Calculated properties

* Al2CO [R-3m], +1.5% biaxial strain in the (10-10) plane: DFT-PBEsol (remark: without LO-TO splitting) ω_max(Γ) 734 cm⁻¹
* Hf4Nb3 [I4/mmm]: DFT-PBEsol bulk elastic modulus 127 GPa
* Mg3Sr [Fm-3m]: DFT-r2SCAN electronic density of states near the Fermi level (within about 0.2 eV) 0.597 states/eV per atom, mean carrier speed at the Fermi energy 5.752 10⁵ m/s, Drude ħω_p (rms average over x, y and z) 4.448 eV, orientationally averaged ρλ figure of merit 17.02 10⁻¹⁶ Ω m²
* GaLa2Te [P4/mmm]: DFT-PBEsol formation enthalpy -1.0 eV per atom
* YBiO2I2 [P4mm]: optB88-vdW formation enthalpy -2.2 eV per atom
* MoSi2Ti3 [Fmm2]: DFT-r2SCAN electronic density of states near the Fermi level (within about 0.2 eV) 0.729 states/eV per atom, Drude ħω_p (rms average over x, y and z) 3.442 eV, orientationally averaged ρλ figure of merit 13.46 10⁻¹⁶ Ω m²
* Al2As4Ga5Sb3 [R3m]: DFT-HSE06 formation enthalpy -0.4 eV per atom
* ordered ZnSe0.8Te0.2 [I-4m2]: Stillinger-Weber (force field) lowest optical phonon frequency at Γ (imaginary shown as negative) 53.58 cm⁻¹